Computed values

Within r2SCAN+rVV10, the reaction O-H* + SnMe(NMe2)3 → O-SnMe(NMe2)2* + HNMe2 (first ligand exchange) on α-cristobalite SiO₂(101) with a single-silanol density of 4.9 nm⁻² (1.63 nm² cell) is found to have a zero-point correction to the activation barrier (from the adsorbed state) of -0.04 eV, a zero-point correction to the transition-state energy (relative to the separated reactants) of -0.01 eV, a zero-point correction to the adsorption energy before reaction of 0.03 eV and a zero-point correction to the reaction energy (from the separated reactants to the separated products) of 0.03 eV.